{"compound": "CaLa2HfO6", "space_group": "P21/c", "system": "Na substituting for Ca, 1 in 4", "method": "DD-r²SCANH", "net magnetic moment of the simulation cell (spin only) [Bohr magnetons]": 1}